First-principles data

ScAu8Ag2 in C2/m, (100) surface, 21.4 Å film by GGA-PBEsol → work function φ 4.50 eV
TiVGe in Pnma, (100) surface, 13.2 Å film by r²SCAN (remark: doubtful: the cells may be in different spin or electronic states, so their differences needn't come from the stated change) → work function φ 3.21 eV
Y2CoAl4Ge2, (001) thin film, thickness: approx. 10 Å, indexing: ordered cell, substitution: La for outermost Y by AM05 (remark: doubtful) → work function φ 0.99 eV
Hf2AgCu(110) slab in P4mm, slab thickness = 14.1 Å by HSE → work function φ 4.34 eV
FeNb2S6, phosphorus substitutional on sulfur (site 1 of 3) in a sheet, 1 of 18 replaced by r²SCAN (remark: doubtful: the cell's symmetry or starting geometry may have kept it from a lower structure) → work function φ 5.75 eV
Mg2Au3Ag3 in Immm, (010) surface, 9.6 Å film by mBEEF → work function φ 4.41 eV
Ni2Si(111) slab in Fm-3m, slab thickness = 6.1 Å by GGA-PBEsol → work function φ 4.53 eV; vs lab value: Ni2Si (Pnma): work function = 4.94 eV
Ag3Cu4 in Cm, (010) surface, 6.9 Å film by vdW-DF3-opt2 → work function φ 4.54 eV
BiTeS(010) slab in C2/m, slab thickness = 6.4 Å by PBEsol+D3 → work function φ 4.11 eV
VW2Si6(110) slab in I4/mmm, slab thickness = 9.0 Å by GGA-PBEsol → work function φ 4.38 eV
Ca3PdIn3Sn2(10-10) slab in P-62m, slab thickness = 6.5 Å by r²SCAN+D3(BJ)-ATM → work function φ 3.73 eV
Hf2Zr3N4(10-11) slab in P-3m1, slab thickness = 5.4 Å by LDA → work function φ 3.21 eV
MgCo4Ge6(001) slab in I-42m, slab thickness = 8.6 Å by LDA (remark: doubtful) → work function φ 4.90 eV
TaRh3 in P63/mmc, (0001) surface, 6.6 Å film by HSE → work function φ 4.94 eV
HfTaSe2Te2 in Cm, sheet, 3 layers by LDA (remark: doubtful) → work function φ 4.64 eV
Hf2MoRu(110) slab in P4/mmm, slab thickness = 9.1 Å by r²SCAN+SOC → work function φ 4.32 eV
Sc2Se, (100) film, about 7 Å thick, with In for the outermost Sc by LDA → work function φ 4.56 eV
OsAl2 in I4/mmm, (001) surface, 8.3 Å film by mTASK → work function φ 2.32 eV
TiBr2, vanadium substitutional on titanium in a sheet, 12.5% V doping by r²SCAN → work function φ 4.17 eV
Ti5In2Sn(100) slab in I4/mmm, slab thickness = 10.3 Å by LDA → work function φ 4.30 eV
Sc2TeSe in P-6m2, (11-20) surface, 3.9 Å film by r²SCAN+SOC → work function φ 3.72 eV
Ta5W4Cu in P4/mmm, (110) surface, 4.5 Å film by HSE → work function φ 4.70 eV
UPt(11-20) slab in R-3m, slab thickness = 8.5 Å by PBEsol+SOC (remark: doubtful) → work function φ 3.73 eV
VSnSe4 in C2/m, two-dimensional crystal, 2-layer stack by r²SCAN+D3(BJ) → work function φ 5.79 eV
ordered W0.5Mo0.5Al(110) slab in P4mm, slab thickness = 6.8 Å by GGA-PBEsol → work function φ 4.68 eV
LaPdAuGe2, (100) thin film, thickness: approx. 9 Å, indexing: ordered cell, substitution: Cd for outermost Au by LDA → work function φ 4.38 eV
ScIrCoIn(110) slab in F-43m, slab thickness = 8.9 Å by r²SCAN → work function φ 4.23 eV
CoNi3(110) slab in P4/mmm, slab thickness = 3.5 Å by r²SCAN → work function φ 4.88 eV
SrAgCrTe3 in P21/m, (010) surface, 8.4 Å film by LDA → work function φ 4.51 eV
YIrBi(10-10) slab in P-62m, slab thickness = 19.7 Å by r²SCAN+SOC → work function φ 3.24 eV
Au3Ag4(100) slab in C2/m, slab thickness = 12.3 Å by HSE → work function φ 4.60 eV
ZrTaRu, (110) thin film, about 11 Å thick, with cobalt in place of the outermost ruthenium by HSE (remark: doubtful) → work function φ 3.91 eV